When the reaction Si-O + NH3 → Si-NH2 + H-O of one molecule with one Si-O bond in a-ZrSiO4 (transition state (‡), representative 1.68 Å Si–O bond, Si with 4 O, departing O with 2 Si and 1 Zr at 87° and 123° to the bond) is calculated with r²SCAN+rVV10 (remark: a learned potential made the glass; other bonds change too; the highest of 3 saddles; a higher saddle may lie on the way), the d(Si–O) between the attacked and leaving atoms is 2.15 Å, the distance between the attacked Si and the N of the molecule is 1.91 Å, the distance d(N–H) between the molecule's N and the H being transferred is 1.02 Å and the internuclear distance r from the migrating H to the leaving-group O is 2.49 Å. We ran r²SCAN on r²SCAN+rVV10 geometries on a C atom (bonded to 3 H and O; one of 3 alike) of intact adsorbed PO(OMe)3 on bare Cu(111) (coverage 1.14 per nm²) and found that its ground-state Bader charge of C is 0.40 e. When CH3CH(CH3)OH on Ru(0001) with 1.3 hfac nm⁻² preadsorbed (1.59 nm² cell, hfac: hexafluoroacetylacetonate) is calculated with RPBE//rev-vdW-DF2 (remark: the same calculation in rev-vdW-DF2 missed its lab check on clean surfaces), the adsorption energy (negative values indicate binding) is -0.28 eV. When an O atom (bonded to H and C) of intact adsorbed acetic acid on pristine Pd(111) (θ = 0.95 nm⁻²) is calculated with RPBE ΔSCF on r²SCAN+rVV10 geometries (remark: not checked against measurements), the O 1s BE shift (adsorbate-free surface WF added, ref. O bound to H and C in AcOH gas) is -2.02 eV. When the gas-phase oxidative addition Pt(CH3)2(cod) + Cl2 → Pt(CH3)2(cod)Cl2 (cod: 1,5-cyclooctadiene) is calculated with PW6B95-D3(BJ)//ωB97X-D3(BJ) (remark: the same calculation in ωB97M-V missed its lab check on activation energies), the singlet TS enthalpy relative to isolated reactants (T = 298 K) is 82.9 kJ mol⁻¹. When the reaction Rh(EtCp)(cod)* → Rh(cyclo[CH2CH2CHCHCH2CHCHCH])(EtCp)* + H* on Rh(111) precovered with 5.7 NH per nm² (1.57 nm² cell, cod: 1,5-cyclooctadiene) is calculated with rev-vdW-DF2, the d(C–H) at the transition state for the bond being cleaved is 1.55 Å, the ν‡ (magnitude of the imaginary frequency, fixed slab) is 754 cm-1, the net QTAIM charge on the adsorbate in the transition state is -0.07 e and the ZPE correction to Ea,fwd is -0.24 eV. When a short-circuited TaN(111)/Hf0.5Zr0.5O2(001)/TaN(111) capacitor with a polar Pca2_1 film and Ta-terminated electrodes (8 cation planes thick, ordered alloy, rock-salt TaN strained to fit the film, abrupt single-domain model, polarization counted from cubic fluorite, with 1 O removed for each outermost cation at its top interface, polarized toward the top interface, at the interface that the polarization points away from) is calculated with r²SCAN+rVV10 (remark: not checked against measurements; an electrode reconstructed), the interfacial separation (outermost film cations to first electrode plane) is 2.79 Å, the first-layer buckling of the electrode is 0.12 Å, the net Bader charge on the half of the electrode adjacent to the interface is 4.93 e/nm², the mean Bader charge on the outermost oxygen atoms of the film is -1.35 e and the greatest out-of-plane protrusion of the film's O atoms past its interfacial cation layer is 1.58 Å. We ran DFT (r2SCAN) on an In atom (bonded to 5 O; 3.87 Å from the defect) at an O vacancy (charge +2; the missing O was bonded to 2 Ga and 1 Zn; nearest metals Ga at 1.7 Å, Ga at 2.3 Å, Zn at 2.5 Å, Ga at 3.4 Å and Zn at 3.7 Å) in amorphous phase of In-Ga-Zn-O with 2:3:1 cation stoichiometry (remark: such values missed their lab check, which had only other elements; a learned potential made the glass; includes a lasting rearrangement of the glass; the sign means little, as η is near 1) and found that its ¹¹⁵In C_Q is -119 MHz and its EFG tensor asymmetry is 0.98. When SiClCH3* → CH3* + SiCl* on Si/Ti-terminated Ti5Si3(0001) is calculated with rev-vdW-DF2 (remark: this method missed its lab check; the program warned about an electronic state), the forward barrier Ea,fwd, referenced to the adsorbed reactant is 1.34 eV. When layered hexagonal (held flat) GaN with As on 4.17% of the anion sites (stress-free, Ga48N46As2 cell) is calculated with r²SCAN+rVV10, the Q_Bader(Ga), mean is 1.66 e, the Q_Bader(N), mean is -1.69 e and the Q_Bader(As), mean is -1.04 e. When titanium at an interstitial site in tellurobismuthite (bismuth(III) telluride) is calculated with r²SCAN+rVV10, the QTAIM charge of the Ti atom with the defect in the +4 charge state is 1.54 e, the QTAIM charge of the Ti atom with the defect in the +3 charge state is 1.44 e and the QTAIM charge of the Ti atom with the defect in the +2 charge state is 1.28 e. We ran HSE06 on r²SCAN geometries on As substituting for Ga at the P core of a 90° Shockley partial in cubic gallium(III) phosphide (F-43m) (Burgers vector 1/6⟨112⟩, line along ⟨110⟩, glide plane (111), core structure: glide set, with the double-period reconstruction, one defect per 15.4 Å of line) (remark: not checked against measurements; includes the potential of a charged line, which depends on the cell) and found that its Fermi level above the bulk VBM at which the defect at the core changes between charge states 0 and -2 is 1.00 eV.